An ordered monolayer of the carboxylic acid C12H22O2 (R-COOH → RCOO* + ½ H2, R = undec-10-enyl) on bare (111)-oriented iridium surface (5.24 molecules per nm², 1 per cell) was studied in rev-vdW-DF2, where its number of gauche bonds in the tails equals 0 per cell, its mean number of bonds to the surface equals 2 per molecule and its mean bond length from the molecule's O to the surface's Ir equals 2.11 Å.